Calculated properties

1. Ag2MgSr8 (space group C2/m, monoclinic): DFT-r2SCAN (remark: elastically unstable) ρ 3.30 g/cc
2. C7H7N2O8Pr (space group P-1, triclinic): DFT-HSE06 (remark: 4f levels left out) calculated smallest valence-to-conduction band separation at the same k-point 4.46 eV
3. Li2P3 (space group C2/m, monoclinic): DFT-r2SCAN distance to the convex hull 8 meV per atom, cohesive energy (E_coh) 3.18 eV per atom, ρ 2.05 g/cc
4. SnCaK2Br6 (space group R3, rhombohedral): r2SCAN+rVV10 mean Bader basin volume V_Bader of K 22.6 Å^3, mean Bader basin volume V_Bader of Ca 13.8 Å^3, mean Bader basin volume V_Bader of Sn 23.3 Å^3, mean Bader basin volume V_Bader of Br 43.3 Å^3
5. BiYCaSe4 (space group P2/m, monoclinic): r2SCAN+rVV10 shifted to the HSE06 gap refractive index extrapolated to infinite wavelength 2.77, high-frequency dielectric constant ε∞ 7.68, n at 589 nm 3.05, optical birefringence (λ → ∞) 0.173, double refraction for 589 nm light 0.274, E_onset (direct absorption, α = 1/μm) 2.77 eV
6. In3Ni2Sr2 (space group C2/m, monoclinic): DFT-r2SCAN formation energy per atom -0.33 eV per atom
7. NdMo6S8 (space group R-3): DFT-r2SCAN DOS at EF 0.40 per eV per atom
8. CsMnP (space group P4/nmm): r2SCAN+rVV10 rigidity modulus 21.4 GPa, Young modulus 49.9 GPa, Poisson ratio (ν) 0.17, ρ 4.60 g/cc, bulk modulus of elasticity 22.9 GPa, universal anisotropy 1.5
9. LiNbO3-type SnZnO3: r2SCAN shifted to the HSE06 gap n⊥c (λ = 589 nm) 2.03, refractive index at 589 nm for light polarized along c 2.00
10. V3CrFe2 (space group Cmmm): DFT-r2SCAN average Bader charge of V 0.68 e, average Bader charge of Cr -0.36 e, average Bader charge of Fe -0.85 e
11. LaCoC (space group P21/c): DFT-r2SCAN plasma frequency 0.76 eV, rms electron group velocity at EF 1.50 ×10⁵ m/s, ρλ 143 ×10⁻¹⁶ Ω m², lowest free-carrier plasma energy 0.48 eV, ħω_p (max) 0.89 eV, resistivity–mean free path product along the best axis 114 ×10⁻¹⁶ Ω m²
12. ZnCo4O8 (space group C2/m): r2SCAN+U shortest Co–O bond length 1.85 Å, shortest Zn–O bond length 2.11 Å
13. Ba2ZnF6 (space group P21/c): DFT-r2SCAN effective mass of holes in the b direction 28 mₑ, effective mass of holes at 12° to the c-axis 31 mₑ
14. CoZrP (space group P63/mmc, hexagonal): DFT-r2SCAN ρλ along the worst axis 15.1 ×10⁻¹⁶ Ω m²
15. Lu (space group P63/mmc): DFT-r2SCAN Lu 5d partial density of states at the Fermi level per eV per Lu atom 0.72, Lu 4f partial density of states at the Fermi level per eV per Lu atom 0.002
16. ZrPd2Sb (space group P63/mmc, hexagonal): DFT-r2SCAN formation energy per atom -0.72 eV per atom
17. FeNaCsO3 (space group Cmcm, orthorhombic): r2SCAN+U V/N 15.3 Å³ per atom
18. AuBa2 (space group C2/m, monoclinic): r2SCAN+rVV10 shortest Ba–Au bond length 3.33 Å
19. Zn5Cu4La2 (space group Fmmm, orthorhombic): DFT-r2SCAN La 5d orbital occupancy per atom 2.8, mean energy of the filled lanthanum 5d states measured from the Fermi level -2.21 eV, La 4f orbital occupancy per atom 0.2, mean energy of the filled lanthanum 4f states measured from the Fermi level -1.76 eV, Cu 3d orbital occupancy per atom 9.7, mean energy of the filled copper 3d states measured from the Fermi level -3.20 eV
20. Al2PtRhTi2 (space group P-6m2, hexagonal): DFT-r2SCAN width of the energy range where the principal components of Re ε differ in sign 0.00 eV, ⟨ε2^inter⟩ (800–2500 nm) 49
21. Mg7In4Sn (space group P-3m1): DFT-r2SCAN unscreened Drude plasma energy 7.16 eV, minimum unscreened plasma energy over polarizations 5.48 eV, lowest volume plasmon energy Ep 11.52 eV, −ε1/ε2 at 633 nm 1.6, solar absorptance αs (opaque) 16 %, visible light transmittance of a 10 nm film 17 %
22. V2MnMgO6 (space group Cm, monoclinic): r2SCAN+U shortest V–O bond length 1.72 Å, shortest Mg–O bond length 1.96 Å, shortest Mn–O bond length 1.99 Å
23. ULMOF-2 (C14H8Li2O4): r2SCAN+rVV10 bulk/shear modulus ratio 2.90, compressional wave velocity 5.47 km/s, transverse sound velocity 2.66 km/s, average elastic wave velocity vm 2.99 km/s, Debye temperature TD 423 K, minimal lattice thermal conductivity (k_min) 1.4 W/(m·K)
24. CaRuGa2 (space group Pnma): DFT-r2SCAN V/N 18.8 Å³ per atom